Calculations on GaTi2C (R3m, rhombohedral) with PET-OMat-S (machine-learned potential) yield a bulk modulus of 133 GPa. Calculations on ordered CaGe2As0.5P1.5 (Pm, monoclinic) with r²SCAN+rVV10 yield a bulk modulus of 60 GPa.